clean (101) face of TiO₂ in the anatase structure, surface Ti atom (bonded to 5 O, and to O of the adsorbate; 0.8 Å below the adsorbate-free surface's top heavy atom) beside adsorbed atomic O, coverage 0.86 per nm² / r²SCAN+rVV10 / min. Ti-O bond distance 1.76 Å / maximum bond distance r_max(Ti–O) 2.01 Å / substrate–adsorbate bond distance d(Ti–O) 2.01 Å